Simulation summary

the interface between amorphous Si0.6Ge0.4O2 and GaN was studied in DFT (r2SCAN) (remark: a learned potential made the glass), where its density of the dielectric equals 2.78 g/cm³ and its electronic dielectric constant of the gate insulator equals 2.26. the interface between amorphous La0.6Si0.4O1.03N0.44 and 4H-SiC was studied in DFT (r2SCAN) (remark: a learned potential made the glass), where its density of the dielectric equals 5.01 g/cm³ and its electronic dielectric constant of the gate insulator equals 3.98. Within DFT (r2SCAN), the interface between amorphous Y2O3 and 4H-SiC (remark: a learned potential made the glass) is found to have a density of the dielectric of 5.00 g/cm³ and an electronic dielectric constant of the gate insulator of 3.81. the interface between amorphous Al0.6P0.4O1.9 and GaN was studied in DFT (r2SCAN) (remark: a learned potential made the glass), where its density of the dielectric equals 2.28 g/cm³ and its electronic dielectric constant of the gate insulator equals 2.17. Within DFT (r2SCAN), the interface between amorphous Lu0.7Al0.3O0.91N0.39 and 4H-SiC (remark: a learned potential made the glass) is found to have a density of the dielectric of 7.86 g/cm³ and an electronic dielectric constant of the gate insulator of 4.06. the interface between amorphous P0.7La0.3O2.2 and GaN was studied in DFT (r2SCAN) (remark: a learned potential made the glass), where its density of the dielectric equals 3.20 g/cm³ and its electronic dielectric constant of the gate insulator equals 2.49. Within DFT (r2SCAN), amorphous Y0.6Al0.4O1.5 on 4H-SiC (remark: a learned potential made the glass) is found to have a density of the dielectric of 4.29 g/cm³ and an electronic dielectric constant of the gate insulator of 3.35. Within DFT (r2SCAN), amorphous Al0.6La0.4O0.91N0.39 on 4H-SiC (remark: a learned potential made the glass) is found to have a density of the dielectric of 4.48 g/cm³ and an electronic dielectric constant of the gate insulator of 3.88. Within DFT (r2SCAN), amorphous Mg0.7Al0.3O1.15 on GaN (remark: a learned potential made the glass) is found to have a density of the dielectric of 2.89 g/cm³ and an electronic dielectric constant of the gate insulator of 2.76.